DFT results

According to DFT-r2SCAN, the (010) surface plane of Al2In2PSb3 in Cm (10.9 Å thick film) has a surface energy of 0.56 J/m2.
At the DFT-HSE06 level, the (010) surface of BaMg2S3 in Immm (5.2 Å film) shows an electron affinity χ of 2.12 eV.
At the PET-MAD-S 1.6 (machine-learned potential) level, a neutral Se vacancy (V_Se) in ScGeSe in P4/nmm (supercell size: 24 atoms, reference: pure elements) shows a ΔEf of 2.72 eV.
According to r2SCAN+rVV10, the (010) surface plane of AuFeLa3 in C2/m (7.7 Å thick film) (remark: doubtful: it includes the strain energy of another functional's geometry) has a surface energy of 1.02 J/m2.
According to DFT-r2SCAN, Ge at the Si position (Ge_Si) (next to 6 Ni, 1 Ru and 6 Si) in Ni3RuSi4 in R3 (site fraction 1/16) has a density of states within about 0.4 eV of the Fermi energy of 0.292 states/eV per atom.
At the Stillinger-Weber (force field) level, the (100) surface of CdZn2STe2 in Imm2 (12.6 Å film) shows a surface energy of 0.72 J/m2.
According to DFT-r2SCAN, the (100) surface plane of Cu7Au3 in C2/m (13.3 Å thick film) has a work function Φ of 4.66 eV.
According to r2SCAN+D3(BJ)-ATM, a neutral B interstitial in TiRuO3 in R-3 (40-atom cell, from the pure elements) has a ΔEf of 2.03 eV.
At the r2SCAN+rVV10 level, Co at the Fe position (Co_Fe) in FeMnGe in Pmmn (site fraction 1/8) (remark: doubtful: it includes the strain energy of another functional's geometry) shows a substitution energy E_sub of 0.06 eV.
At the DFT-HSE06 level, the (001) surface plane of ZrCu2S3 in C2/m (6.4 Å thick film) shows a calculated Eg of 1.43 eV.
At the HISS level, SnGe3Te4 in Amm2 (remark: doubtful: it includes the strain energy of another functional's geometry) shows an excess enthalpy over a mechanical mixture of I4/mmm GeTe and I4/mmm SnTe of 8.563 meV/atom.
According to r2SCAN+SOC, Nb at the Sb position (Nb_Sb) in Cu3SbSe4 in I-42m (site fraction 1/4) has a density of states within about 0.4 eV of the Fermi energy of 0.318 states/eV per atom.